{"compound": "aluminum at the (11-23)[1-100] symmetric tilt grain boundary in hcp ruthenium", "system": "solute at its minimum-energy site, area per solute 0.83 nm²", "method": "r²SCAN", "shortest Al-Ru distance from the solute [angstrom]": 2.65, "Q_Bader(Al solute) [e]": 1.85, "Voronoi volume V_V of solute Al [Å3]": 15.6}